According to MACE-MPA-0 (machine-learned potential), the orthorhombic platinum monosilicide(001) surface (11.9 Å slab) has a surface energy σ of 1.39 J/m2. According to DFT (PBE), the rhombohedral CoAgSi4(11-20) surface (space group R-3m) (5.7 Å slab) (remark: doubtful: it includes the strain energy of another functional's geometry) has a surface energy σ of 1.01 J/m2. According to rigid-ion Morse (force field), a (110) slab of cubic NiO (nickelous oxide) (space group Fm-3m) (8.7 Å slab) (remark: not the ground state) has a surface energy σ of 2.07 J/m2. At the PET-MAD-S 1.6+D3(BJ) (machine-learned potential) level, the monoclinic NaLi2Sc3N3Cl3(010) surface (space group Cm) (15.0 Å slab) shows a surface energy σ of 1.35 J/m2. According to r2SCAN meta-GGA, the monoclinic Mg4ZnO5(100) surface (space group C2/m) (4.3 Å slab) has a surface energy σ of 3.31 J/m2. At the AM05 level, the (11-20) surface of HgTiN2 (space group P3m1) (6.9 Å film) shows a surface energy σ of 1.19 J/m2. At the DFT (PBEsol) level, the FeB-type YNi(001) surface (space group Pnma) (13.5 Å slab) shows a surface energy σ of 1.45 J/m2. According to SevenNet-l3i5+D3(BJ) (machine-learned potential), the (100) surface of tetragonal LaOCl (space group P4/nmm) (4.1 Å film) has a surface energy σ of 0.61 J/m2. At the optB86b-vdW level, the orthorhombic MgZnO2(010) surface (space group Pmc2_1) (16.8 Å slab) (remark: doubtful: it includes the strain energy of another functional's geometry) shows a surface energy σ of 1.50 J/m2. According to PET-OMAD-S (machine-learned potential), the orthorhombic GeSc2SeTe3(010) surface (space group Imm2) (8.8 Å slab) has a surface energy σ of 0.36 J/m2. At the PET-OMAD-S (machine-learned potential) level, a (001) slab of cubic RuTe2 (ruthenium ditelluride) (space group Pa-3) (6.5 Å slab) shows a surface energy σ of 0.95 J/m2. According to PET-OMAD-S (machine-learned potential), the (11-20) surface of Ta2CN (space group P3m1) (8.1 Å film) has a surface energy σ of 1.87 J/m2. At the DFT (PBE) level, the monoclinic CuZnS4(001) surface (space group P2_1/c) (8.9 Å slab) shows a surface energy σ of 0.19 J/m2. According to DFT-LDA, the (11-20) surface of Ge2SiC (space group P3m1) (5.3 Å film) has a surface energy σ of 1.13 J/m2. At the DFT (PBE) level, a (001) slab of ferrite (elemental iron) (15.6 Å slab) shows a surface energy σ of 2.52 J/m2. When Fe (Im-3m) is measured, the mean surface energy is 1.95 J/m². At the DFT (PBEsol) level, the tetragonal PbFBr(100) surface (space group P4/nmm) (10.4 Å slab) shows a surface energy σ of 0.30 J/m2. According to r²SCAN+rVV10, the monoclinic MoCrSi2(001) surface (space group P2_1) (14.1 Å slab) (remark: doubtful: it includes the strain energy of another functional's geometry) has a surface energy σ of 2.58 J/m2. According to PET-OMat-S (machine-learned potential), the (11-20) surface of TlIn (space group R-3m) (10.4 Å film) has a surface energy σ of 0.28 J/m2. According to rigid-ion Morse (force field), the orthorhombic Mg2ZnO3(001) surface (space group Immm) (4.5 Å slab) has a surface energy σ of 2.03 J/m2. According to DFT-LDA, the (11-20) surface of HfSiC2 (space group R3m) (6.6 Å film) (remark: doubtful: it includes the strain energy of another functional's geometry) has a surface energy σ of 1.86 J/m2. According to rigid-ion Morse (force field), a (001) slab of argutite (germanium(IV) oxide) (5.8 Å slab) has a surface energy σ of 1.75 J/m2. At the DFT (PBEsol) level, the monoclinic YAl2N3(100) surface (space group P2_1/m) (11.1 Å slab) shows a surface energy σ of 2.92 J/m2. According to revPBE+D3(BJ), the cubic indium mononitride(110) surface (8.8 Å slab) (remark: doubtful: it includes the strain energy of another functional's geometry) has a surface energy σ of 1.72 J/m2. According to revPBE+D3(BJ), the monoclinic BaPI(010) surface (space group Cc) (12.7 Å slab) (remark: doubtful: it includes the strain energy of another functional's geometry) has a surface energy σ of -0.14 J/m2.